{"compound": "clean C54-TiSi2(001) surface", "system": "(2,4-dimethylpentadienyl)(ethylcyclopentadienyl)ruthenium adsorbed, 1.57 nm² of surface per supercell", "method": "r²SCAN+rVV10", "remark": "the adsorbed molecule has a nearly broken bond; the slab has a lower form", "change in the cell's dipole moment on adsorption (positive if its positive end points outward) [e Å]": 0.53, "ΔΦ_ads [eV]": -0.65, "ZPE correction to the adsorption energy [eV]": -0.09, "molar entropy of adsorption (harmonic) at 250 °C and 1 bar [J/(mol K)]": -212}